Calculated properties

LaGaAl3 (I4mm), (100) surface, 8.5 Å film by r2SCAN => E_surf 0.96 J/m2
TiNb (P4/nmm), (101) face, 11.6 Å thick film by r2SCAN => E_surf 2.20 J/m2
BaPt₂Zn₄ (P4₂/mnm), (100) face, 11.8 Å thick film by r2SCAN => E_surf 1.15 J/m2
Sb₄SeTe₅ (Imm2), (100) face, 8.7 Å thick film by HSE06 (remark: doubtful: it includes the strain energy of another functional's geometry) => E_surf -0.01 J/m2
ScPt₂Zn (I4̄m2), (100) face, 7.6 Å thick film by WC (remark: doubtful: it includes the strain energy of another functional's geometry) => E_surf 1.88 J/m2
Mg₈AuAl₂ (Immm), (001) face, 14.3 Å thick film by rev-vdW-DF2 (remark: doubtful: it includes the strain energy of another functional's geometry) => E_surf 0.70 J/m2
CoPt₂Al₄ (R3̄m), (0001) face, 6.8 Å thick film by LDA (VWN) (remark: doubtful: it includes the strain energy of another functional's geometry) => E_surf 1.60 J/m2
ZrTiAs₂Te₂ (Imm2), (100) face, 5.4 Å thick film by r2SCAN (remark: doubtful: it includes the strain energy of another functional's geometry) => E_surf 0.85 J/m2
PtCuAl (P-3m1), (11-20) surface, 8.5 Å film by vdW-DF2 (remark: doubtful: it includes the strain energy of another functional's geometry) => E_surf 0.77 J/m2
Hf4SbAsP2 (P-6m2), (11-20) surface, 3.7 Å film by PBEsol => E_surf 1.39 J/m2
Ba₂IrO₄ (I4/mmm), (001) face, 13.2 Å thick film by LDA (remark: doubtful: it includes the strain energy of another functional's geometry) => E_surf 0.60 J/m2
Pd₄Cu₅ (Immm), (010) face, 8.0 Å thick film by r2SCAN+SOC (remark: doubtful: it includes the strain energy of another functional's geometry) => E_surf 1.89 J/m2
TiSe (P6̄m2), (112̄0) face, 8.4 Å thick film by r2SCAN+SOC (remark: doubtful: it includes the strain energy of another functional's geometry) => E_surf 1.26 J/m2
ScInAl₂N₄ (C2/m), (010) face, 7.6 Å thick film by LDA (remark: doubtful: it includes the strain energy of another functional's geometry) => E_surf 2.67 J/m2
Bi₂InO₄F (C2/m), (010) face, 6.8 Å thick film by SevenNet-l3i5 (machine-learned potential) => E_surf 0.66 J/m2
Sb2Se3 (P21/m), (010) surface, 6.0 Å film by optB88-vdW (remark: doubtful: it includes the strain energy of another functional's geometry) => E_surf 0.46 J/m2
Ti3S (Cmcm), (010) surface, 9.2 Å film by PBEsol => E_surf 2.20 J/m2
SrPdCuAsSb (P4/nmm), (100) face, 6.8 Å thick film by PET-OMat-S (machine-learned potential) => E_surf 0.58 J/m2
Sr2OTe (Cmcm), (110) surface, 4.1 Å film by HSE06 => E_surf 0.49 J/m2
Sc₄GeO₈ (C2/m), (100) face, 10.1 Å thick film by SevenNet-0 (machine-learned potential) => E_surf 0.98 J/m2
PdNiCu2 (R-3m), (10-10) surface, 5.2 Å film by HSE06 (remark: doubtful: it includes the strain energy of another functional's geometry) => E_surf 1.51 J/m2
CsCoF3 (P63/mmc), (11-20) surface, 9.3 Å film by PBEsol => E_surf 0.25 J/m2
Ag4Sn (I4/m), (101) surface, 10.6 Å film by rev-vdW-DF2 (remark: doubtful: it includes the strain energy of another functional's geometry) => E_surf 0.99 J/m2
Ta₂Ru (P4/mmm), (110) face, 4.5 Å thick film by PBEsol => E_surf 2.64 J/m2